| Formula | Space group | Theory | Remark | Alloy formation enthalpy from the I-42d parent compounds HgZnSe2 and HgMgSe2 [meV atom⁻¹] |
|---|---|---|---|---|
| Hg2MgZnSe4 | I-4 | LDA | doubtful: it includes the strain energy of another functional's geometry | 2.485 |